Computed values

Calculations on the splitting of surface-bound CH3OH into surface-bound CH3O and one H adatom on Ru(0001) with C6H5C2H5 preadsorbed at an areal density of 1.3 nm⁻² (1.59 nm² cell, PhEt: ethylbenzene) with harmonic transition-state theory on rev-vdW-DF2 (remark: this method missed its lab check on clean surfaces' barriers) yield a log10(k_f/s⁻¹) at 200 °C of 9.1, a log10(k_f/s⁻¹) at 300 °C of 9.7, a log10(k_f/s⁻¹) at 400 °C of 10.2 and a log₁₀(k_−1/s⁻¹), reverse step, per site with θ = 1 for each reacting adsorbate, T = 300 °C of 3.7.